Computed values

MoN₂W₂Zr [P4mm, no. 99]; HSE12+SOC; calculated band gap 0.00 eV
(101̄1)-oriented Ta₇V₆ surface [R3̄m, no. 166], 12.9-Å-thick slab; DFT (PBEsol); calculated band gap 0.00 eV
(100)-oriented FeNaP surface [P4/nmm, no. 129], 11.3-Å-thick slab; DFT (PBEsol); calculated band gap 0.00 eV
(001)-oriented C₂Ti₂V surface [C2/m, no. 12], 11.0-Å-thick slab; HSE06 hybrid DFT; calculated band gap 0.00 eV
(100)-oriented Ga₂In₃Sb₅ surface [I4̄m2, no. 119], 6.7-Å-thick slab; DFT-LDA (remark: doubtful: the gap is so narrow that the bands may be crossed or inverted); calculated band gap 0.03 eV
Ba₄CaZn, (101) slab, ca. 8 Å thick, in the ordered crystal's own setting, outermost Ba sites occupied by Sr; r2SCAN meta-GGA; calculated band gap 0.00 eV
(112̄0)-oriented BeMgTe₄Zn₂ surface [P3m1, no. 156], 6.4-Å-thick slab; HSE06 hybrid DFT; calculated band gap 2.80 eV
B₂Ta₂W, (100) slab, ca. 12 Å thick, in the ordered crystal's own setting, outermost Ta sites occupied by Nb; DFT (PBEsol); calculated band gap 0.00 eV
MgCoO3 [R-3], (10-11) surface, 8.1 Å film; HSE06 hybrid DFT; calculated band gap 2.63 eV
Fr₃LuS₆Y₂ [C2/m, no. 12]; HSE06 hybrid DFT; calculated band gap 3.02 eV
Mg6PtGa2 [P-62m], (10-10) surface, 6.7 Å film; r2SCAN meta-GGA; calculated band gap 0.00 eV
BeTlCl3 [C2/m], (110) surface, 13.5 Å film; DFT (PBEsol); calculated band gap 4.15 eV
Hf3Ta3Zr2V [R3]; HSE06 hybrid DFT; calculated band gap 0.00 eV
BaCu2In [R-3m]; r2SCAN meta-GGA; calculated band gap 0.00 eV
WRuB4 [P-6m2], (11-20) surface, 7.3 Å film; r2SCAN meta-GGA; calculated band gap 0.00 eV
AgSe₂Y [P3̄m1, no. 164]; HSE06 hybrid DFT; calculated band gap 2.00 eV
indium(III) oxide [C2/m, no. 12]; DFT (PBEsol); calculated band gap 0.85 eV; vs observed: In2O3 (cubic, Ia-3): band gap = 2.8 eV
CoPt2Ni [Pmm2]; HSE06 hybrid DFT; calculated band gap 0.00 eV
(110)-oriented AlIr₂Mo surface [P4/mmm, no. 123], 6.0-Å-thick slab; HISS; calculated band gap 0.00 eV
Bi₄Ga₄Ge₄S₃Se [P3m1, no. 156]; HSE06+D3; calculated band gap 0.41 eV
C₃Lu₈N [R3̄m, no. 166]; HSE12s; calculated band gap 0.00 eV
(112̄0)-oriented N₂TeZr₂ surface [P6₃/mmc, no. 194], 5.5-Å-thick slab; r2SCAN+SOC; calculated band gap 0.93 eV
HfSeHBr [R3m]; HISS+SOC; calculated band gap 2.85 eV
(010)-oriented dicopper trioxide surface [Fdd2, no. 43], 11.9-Å-thick slab; HLE16 (remark: doubtful: the gap is so narrow that the bands may be crossed or inverted); calculated band gap 0.10 eV
BaMn2Ge2 [I4/mmm], (101) surface, 11.5 Å film; HSE06 hybrid DFT; calculated band gap 0.00 eV
(100)-oriented GeMg₂PtSr surface [I4mm, no. 107], 8.8-Å-thick slab; r2SCAN meta-GGA; calculated band gap 0.00 eV
(101̄1)-oriented Cu₇In₆ surface [R3̄m, no. 166], 4.4-Å-thick slab; HSEsol; calculated band gap 0.00 eV
Ga₂STe [P3̄m1, no. 164]; DFT (PBEsol); calculated band gap 0.65 eV
Bi₂SbScTe₆ [Pm, no. 6], free-standing 2D crystal, number of layers: 2; HISS; calculated band gap 1.02 eV
(101̄1)-oriented InLa₂Pd₆ surface [P3̄m1, no. 164], 7.7-Å-thick slab; SG4; calculated band gap 0.00 eV
(100)-oriented Fe₂NiPt surface [I4̄m2, no. 119], 7.3-Å-thick slab; TM; calculated band gap 0.00 eV
(110)-oriented AgAuInY surface [F4̄3m, no. 216], 9.7-Å-thick slab; TM; calculated band gap 0.00 eV